DFT results

With RPBE at r2SCAN's lattice, we obtain for a nitrogen atom occupying a phosphorus lattice site complexed with an oxygen atom occupying a phosphorus lattice site in cubic GaP (defect charge 0, Cs point symmetry) an average O–Ga bond length (3 bonds of the defect O, 64-site supercell, single k-point) of 2.038 Å and an average N–Ga bond length (4 bonds of the defect N, 64-site supercell, single k-point) of 2.059 Å.